| Compound | Space group | Case | Functional | Remark | Result |
|---|---|---|---|---|---|
| Mg-Ni-Zn-Sn compound MgNiZnSn | F-43m, no. 216 | - | r2SCAN meta-GGA | - | ρ 6.89 g/cc; formation energy with respect to competing phases 259 meV atom⁻¹; E_coh per atom 2.76 eV per atom; N(EF) 0.32 per eV per atom |
| Li-Ba-Hg compound Li5BaHg2 | R-3m, no. 166 | wavelength: 555, thickness: 10 | r2SCAN, for the best-conducting or the mean polarisation | above a zero of ε1 at 4.76 eV that is too damped to count | lowest plasmon excitation energy (polarization-averaged or polarized along the best-conducting direction) 7.25 eV |